Computed values

Al2O3 on cation-terminated In0.5Ga0.5As(001), Al atom (bonded to 5 O at 1.74 to 2.13 Å; 3.5 Å from the defect's centre; 5.2 Å into the amorphous Al2O3 from the interface) at an O vacancy (charge +2; 5.8 Å into the amorphous Al2O3 from the interface) in a stack by PBEsol ΔSCF on HSE06 geometries (remark: atoms' shifts narrowly missed their lab check; one small model of the interface; the alloy is an ordered stand-in; atoms move off their sites; the frozen core made Al's shifts 12% off in test molecules) → Al 2p binding energy shift relative to the average inside the defect-free amorphous Al$_2$O$_3$ 0.41 eV, Al 2p binding energy shift due to initial-state effects, relative to the line averaged over the interior of the amorphous Al$_2$O$_3$ before the defect is introduced 0.43 eV, core-hole relaxation contribution to the Al 2p chemical shift vs. the defect-free a-Al$_2$O$_3$ interior average -0.02 eV
Si [Fd-3m, cubic], recoil event initiated on the silicon sublattice, bonded to 4 Si, 144-atom cell at 0 K, kicked along [-0.33 -0.95 -1], 49° from pointing at a bonded neighbour, on a line that passes 0.9 Å from the Si atom 3.7 Å ahead, one trajectory after a recoil of 11.9 eV by r2SCAN molecular dynamics → kinetic energy of the primary knock-on atom at 3.75 fs 11.24 eV, kinetic energy of the primary knock-on atom at 5.03 fs 10.79 eV, kinetic energy of the primary knock-on atom at 7.68 fs 9.68 eV, kinetic energy of the primary knock-on atom at 11.95 fs 8.08 eV, kinetic energy of the primary knock-on atom at 16.59 fs 7.14 eV, kinetic energy of the primary knock-on atom at 24.95 fs 5.60 eV